DFT results

At the HSE06 level, Pb substituting for Ga in YPt4GaAl2 [R-3m] (1 in 4) shows a substitutional energy of 3.0 eV.
According to BLYP, Li replacing Mg in rhombohedral ScGaMgO₄ [R3m, No. 160] (1/4 substitution) (remark: doubtful: it includes the strain energy of another functional's geometry) has a substitutional energy of 3.7 eV.
At the r2SCAN level, Mo replacing Sb in orthorhombic Cu₃SbTe₄ [Pmn2₁, No. 31] (1/4 substitution) shows a substitutional energy of 0.8 eV.
At the BLYP level, I replacing Te (2-fold site) in monoclinic Al₅Sb₃Te₃ [Pm, No. 6] (1/9 substitution) (remark: doubtful: it includes the strain energy of another functional's geometry) shows a substitutional energy of 0.7 eV.